DFT results

Formula & Symmetry & Functional & Remark & Excess enthalpy over a mechanical mixture of P4/mmm RbK2TeH and P4/mmm CsK2TeH [meV per atom] \\
\hline
CsRbK4Te2H2 & I4/mmm, No. 139 & DFT-r2SCAN & doubtful: the cell and its end members may not have kept one structure & 0.051 \\